First-principles data

| formula | case | theory | remark | height h above the top non-H atom of the adsorbate-free slab [Å] |
|---|---|---|---|---|
| SiO2(101) (α-cristobalite, single SiOH: 4.9 nm⁻²) | Br atom (bonded to Ta; Br-Ta 2.40 Å) of intact adsorbed TaBr5, at a coverage of 0.61/nm² | r2SCAN+rVV10 | - | 4.3 |
| pristine Ru(0001) | C atom (bonded to 2 H and 2 C; one of 2 alike) of intact adsorbed (benzene)(1,3-cyclohexadiene)ruthenium, at a coverage of 0.99/nm² | r2SCAN+rVV10 | partly dissociated, with a bond stretched by over 18% | 5.0 |
| amine-functionalized monoclinic HfO2(001) bearing 3.8 bridging NH2 and 3.8 bridging OH groups per square nanometer | F atom (in C4F5; bonded to C; F-C 1.33 Å; one of 4 alike) of reacted hexafluorobutadiene (split into C4F5 (on O) and F (on Hf)), at a coverage of 0.95/nm² | r2SCAN+rVV10 | the surface is metastable, as it has a lower form; other products may be lower | 2.1 |
| clean (100) facet of the cubic polymorph of TaN (distorted structure) | Cl atom (bonded to Mo, and to Ta of the surface; Cl-Mo 2.56 Å, Cl-surface Ta 2.46 Å; one of 2 alike) of intact adsorbed MoOCl4, at a coverage of 0.65/nm² | r2SCAN+rVV10 | the thin slab distorts; the surface is metastable, as it has a lower form; partly dissociated, with a bond stretched by over 18%; at best metastable, as a reacted form is lower | 1.8 |